Computed values

crystal, space group, case, theory, remark, formation energy E_f [eV]
LiSr3Ru2O9 (lithium strontium ruthenium oxide), P-3, "neutral interstitial hydrogen atom, 45-atom simulation cell, with respect to the elemental phases", MACE-MPA-0 (machine-learned potential), -, -1.19
CuCd2InSe4, Cm, "neutral Cd-on-In antisite, 32-atom cell, from the pure elements", r²SCAN+D3(BJ)-ATM, -, 0.35
MgLaPd2Zn intermetallic, I-4m2, "neutral missing magnesium atom, 25-atom simulation cell, with respect to the elemental phases", MACE-MPA-0 (machine-learned potential), -, 1.41
Cu3Zn intermetallic, C2/m, "neutral missing copper atom (site 3 of 3), 32-atom cell, Zn-rich growth conditions", PET-MAD-S 1.6 (machine-learned potential), -, 0.87
PtAu4 intermetallic, I4/m, "neutral missing gold atom, 30-atom cell, Pt-rich growth conditions", HSE06 hybrid DFT, doubtful: it includes the strain energy of another functional's geometry, 0.88
YGaAl6N8 (yttrium gallium aluminum nitride), P-42m, "neutral interstitial copper atom, 32-atom simulation cell, with respect to the elemental phases", MACE-MPA-0 (machine-learned potential), -, 4.13
Sc2GeSb2Te7, P-3m1, "neutral germanium on the antimony site, 36-atom simulation cell, with respect to the elemental phases", r²SCAN+rVV10, -, 0.42
Pb3SSeTe, P3m1, "neutral Pb-on-Te antisite (site 1 of 2), 36-atom cell, from the pure elements", PET-OMat-S (machine-learned potential), -, 2.29